Computed values

Compound  Case  Method  Remark  Result
OH-terminated MgO(111) (initial bridging hydroxyl density 13.1 nm⁻²) with 3.3 OH/nm² exchanged for Cl  reaction OH(surface) + 1/2 Cl2(g) → Cl(surface) + 1/2 O2(g) + 1/2 H2(g), 0.92 nm² cell  r2SCAN+rVV10  not checked against measurements  mean reaction energy between zero coverage and this coverage 1.31 eV
previously bare (111) facet of bixbyite-phase In₂O₃ on which O atoms at an areal density of 3.4 nm⁻² have each been replaced with 2 Cl  reaction O(surface) + 2 HCl(g) → 2 Cl(surface) + H2O(g), 1.78 nm² cell  (RPA+rSE)@PBEsol//r2SCAN+rVV10  not checked against measurements; a rebuilt layer, which a real surface needn't reach  mean reaction energy between zero coverage and this coverage -2.06 eV
initially unpassivated nickel (111) surface with chlorine adsorbed to an areal density of 19.2 atoms/nm²  reaction Cl(g) → Cl(surface), 0.62 nm² cell  rev-vdW-DF2//r2SCAN+rVV10  r2SCAN+rVV10 missed its lab check; a lower structure may exist; a rebuilt layer, which a real surface needn't reach; its electronic state is in doubt  mean reaction energy between zero coverage and this coverage -2.55 eV
initially unpassivated ruthenium (0001) surface with chlorine adsorbed to an areal density of 15.9 atoms/nm²  reaction 1/2 Cl2(g) → Cl(surface), 0.76 nm² cell  RPBE//r2SCAN+rVV10  r2SCAN+rVV10 missed its lab check; a rebuilt layer, which a real surface needn't reach  mean reaction energy between zero coverage and this coverage -0.88 eV; interval-averaged reaction energy (coverage from 11.9/nm² to the current coverage) 0.05 eV
Cl adsorbed on clean NiAl(110), coverage 4.3 nm⁻²  reaction HCl(g) → Cl(surface) + 1/2 H2(g), 0.92 nm² cell  r2SCAN+rVV10  this method missed its lab check  mean reaction energy between zero coverage and this coverage -1.18 eV
silicon (111), monolayer chlorine-terminated (one Cl per top Si atom), after 7.8 Cl per nm² are replaced by fluorine  reaction Cl(surface) + 1/2 F2(g) → F(surface) + 1/2 Cl2(g), 1.15 nm² cell  rev-vdW-DF2//r2SCAN+rVV10  r2SCAN+rVV10 missed its lab check on metals  mean reaction energy between zero coverage and this coverage -1.97 eV
hydroxylated α-cristobalite SiO₂(101) with 4.9 single silanols per nm², after adsorption of 3.7 HCl per nm²  reaction HCl(g) → HCl(surface, split or whole), 1.63 nm² cell  rev-vdW-DF2//r2SCAN+rVV10  not checked against measurements  mean reaction energy between zero coverage and this coverage -0.49 eV; interval-averaged reaction energy (coverage from 2.5/nm² to the current coverage) -0.48 eV
initially bare (0001) surface of α-Al₂O₃ after O → 2 Br exchange at 2.9 O sites per nm²  reaction O(surface) + 2 HBr(g) → 2 Br(surface) + H2O(g), 1.37 nm² cell  HSE06//r2SCAN+rVV10  not checked against measurements; a rebuilt layer, which a real surface needn't reach  mean reaction energy between zero coverage and this coverage -1.44 eV; interval-averaged reaction energy (coverage from 0.7/nm² to the current coverage) -1.36 eV
initially bare GaN(101̄0) with 4.1 N per nm² removed and 3 Cl put in place of each  reaction N(surface) + 3 HCl(g) → 3 Cl(surface) + NH3(g), 0.99 nm² cell  HSE06//r2SCAN+rVV10  not checked against measurements; a rebuilt layer, which a real surface needn't reach  mean reaction energy between zero coverage and this coverage -3.17 eV; interval-averaged reaction energy (coverage from 3.0/nm² to the current coverage) -2.54 eV
initially bare Rh(100), after adsorbing 27.9 O per nm²  reaction 1/2 O2(g) → O(surface), 1.15 nm² cell  rev-vdW-DF2//r2SCAN+rVV10  r2SCAN+rVV10 missed its lab check; a rebuilt layer, which a real surface needn't reach  mean reaction energy between zero coverage and this coverage -1.43 eV; interval-averaged reaction energy (coverage from 20.9/nm² to the current coverage) -1.44 eV
fluorinated rutile-type SnO₂(110) bearing 4.7 terminal and 4.7 bridging F per nm², following O-to-F exchange of 2.3 O/nm² (2 F per O)  reaction O(surface) + F2(g) → 2 F(surface) + 1/2 O2(g), 1.29 nm² cell  HSE06//r2SCAN+rVV10  not checked against measurements; a rebuilt layer, which a real surface needn't reach; sensitive to the slab's thickness  mean reaction energy between zero coverage and this coverage -3.35 eV
rearranged form of amorphous Si3N4 with F and NH, after replacing 3.4 N per nm² by 3 F each  reaction N(surface) + 3 HF(g) → 3 F(surface) + NH3(g), 1.16 nm² cell  HSE06//r2SCAN+rVV10  not checked against measurements; a rebuilt layer, which a real surface needn't reach; its edge-sharing tetrahedra may be unusually reactive; one patch of a glass that a learned potential made  mean reaction energy between zero coverage and this coverage -3.50 eV; interval-averaged reaction energy (coverage from 2.6/nm² to the current coverage) -2.52 eV
initially unpassivated tungsten (110) surface with hydrogen adsorbed to an areal density of 28.3 atoms/nm²  reaction H(g) → H(surface), 0.85 nm² cell  r2SCAN+rVV10  this method missed its lab check  mean reaction energy between zero coverage and this coverage -2.75 eV
hydroxylated monoclinic HfO2(001), with 7.6 bridging OH per nm², after replacing 3.8 OH per nm² by Br  reaction OH(surface) + HBr(g) → Br(surface) + H2O(g), 1.05 nm² cell  RPBE//r2SCAN+rVV10  not checked against measurements  mean reaction energy between zero coverage and this coverage -0.03 eV; interval-averaged reaction energy (coverage from 1.9/nm² to the current coverage) 0.03 eV
initially unpassivated aluminum (100) surface with hydrogen adsorbed to an areal density of 9.4 atoms/nm²  reaction H(g) → H(surface), 1.27 nm² cell  rev-vdW-DF2//r2SCAN+rVV10  r2SCAN+rVV10 missed its lab check  mean reaction energy between zero coverage and this coverage -2.41 eV
initially unpassivated copper (111) surface with hydrogen adsorbed to an areal density of 13.7 atoms/nm²  reaction H(g) → H(surface), 0.66 nm² cell  rev-vdW-DF2//r2SCAN+rVV10  r2SCAN+rVV10 missed its lab check  mean reaction energy between zero coverage and this coverage -2.60 eV